DFT results

Al(SCN)S [P1̄, no. 2] by r2SCAN → electronic permittivity 4.27
K₄Ge(P₂S₆)₂ [C2/c, no. 15] by r2SCAN → electronic permittivity 4.17
Sr₃As₈P₆ [P2₁/c, no. 14] by r2SCAN → electronic permittivity 9.36
Li₃VS₄ [I4̄2m, no. 121] by r2SCAN → electronic permittivity 4.62, lowest optical vibration at Γ 90 cm⁻¹, highest vibration at Γ, with the longitudinal shift 515 cm⁻¹, mean frequency of the polar vibrations 283 cm⁻¹
LiNbRhAl [F4̄3m, no. 216] by r2SCAN → electronic permittivity 25.00, lowest optical vibration at Γ 210 cm⁻¹, highest vibration at Γ, with the longitudinal shift 460 cm⁻¹
Li₂SiF₆ [Immm, no. 71] by r2SCAN → electronic permittivity 1.69
TaNbO5 [Pmn21] by PBE+D3 → electronic permittivity 5.11, lowest optical vibration at Γ 31 cm⁻¹, highest vibration at Γ, with the longitudinal shift 972 cm⁻¹, total width of the hyperbolic ranges 776 cm⁻¹, lowest polar vibration 55 cm⁻¹
AgI [R3m, no. 160] by r2SCAN → electronic permittivity 6.07, lowest optical vibration at Γ 29 cm⁻¹, highest vibration at Γ, with the longitudinal shift 119 cm⁻¹, mean frequency of the polar vibrations 63 cm⁻¹; vs lab value: AgI (phase not stated): electronic permittivity 4.9 (optical dielectric constant)
LiCd2BrCl4 [Cm] by r2SCAN → electronic permittivity 3.31
Cs₃LiAg₂Te₃ [P3m1, no. 156] by r2SCAN → electronic permittivity 5.51
IrSbAs [P2₁/c, no. 14] by r2SCAN → electronic permittivity 18.97, lowest optical vibration 91 cm⁻¹, highest vibration at Γ, with the longitudinal shift 291 cm⁻¹, largest principal refractive index 4.55, mean Born charge of Ir -5.47 e
NaCoBeH₆ [P3m1, no. 156] by r2SCAN → electronic permittivity 3.09, lowest optical vibration at Γ 119 cm⁻¹, highest vibration at Γ, with the longitudinal shift 1951 cm⁻¹
KCd₄P₃ [R3̄m, no. 166] by r2SCAN → electronic permittivity 10.20, lowest optical vibration at Γ 42 cm⁻¹, highest vibration at Γ, with the longitudinal shift 297 cm⁻¹, mean frequency of the polar vibrations 77 cm⁻¹
Rb₂U₂O₇ [P2₁/c, no. 14] by r2SCAN → electronic permittivity 3.77, lowest optical vibration at Γ 30 cm⁻¹, highest vibration at Γ, with the longitudinal shift 875 cm⁻¹, lowest polar vibration 30 cm⁻¹, static birefringence 2.63
PdP₂ [C2/c, no. 15] by r2SCAN → electronic permittivity 18.48, lowest optical vibration at Γ 121 cm⁻¹, highest vibration at Γ, with the longitudinal shift 462 cm⁻¹
chlorargyrite (AgCl) by r2SCAN → electronic permittivity 4.52, lowest optical vibration 115 cm⁻¹, highest vibration at Γ, with the longitudinal shift 179 cm⁻¹, frequency of Ag with the other atoms held 70 cm⁻¹; vs lab value: electronic permittivity 3.92 (298 K)
ordered K₀.₅Na₀.₅AlTe₂ [P4/mcc, no. 124] by r2SCAN → electronic permittivity 6.16
LiReO₄ [I4₁/a, no. 88] by r2SCAN → electronic permittivity 3.03, lowest optical vibration 65 cm⁻¹, highest vibration at Γ, with the longitudinal shift 993 cm⁻¹, frequency of Li in step with its own copies 224 cm⁻¹
Hf₃GeO₈ [P2, no. 3] by r2SCAN → electronic permittivity 4.41, lowest optical vibration at Γ 99 cm⁻¹, highest vibration at Γ, with the longitudinal shift 789 cm⁻¹, mean frequency of the polar vibrations 184 cm⁻¹
NaAuTe [Cmme, no. 67] by r2SCAN → electronic permittivity 6.74
LiAs4O6Br [C2/m] by r2SCAN → electronic permittivity 3.79
RhTaO4 [I41md] by r2SCAN → electronic permittivity 7.59, lowest optical vibration at Γ 118 cm⁻¹, highest vibration at Γ, with the longitudinal shift 837 cm⁻¹
SbSeI [Pmn2₁, no. 31] by r2SCAN → electronic permittivity 15.19
Cu₂CdTiTe₄ [P4̄2m, no. 111] by r2SCAN → electronic permittivity 7.90, lowest optical vibration at Γ 47 cm⁻¹, highest vibration at Γ, with the longitudinal shift 284 cm⁻¹, polar coupling factor 1/ε∞ − 1/ε0 0.0148